Simulation summary

formula & symmetry & system & method & average DOS within approximately ±0.4 eV of the Fermi level [states/eV per atom] \\
\hline
Mo$_{3}$CrN$_{4}$ & P-3m1, trigonal & Al$_\text{Cr}$, site fraction 1/4 & DFT-PBEsol & 0.457 \\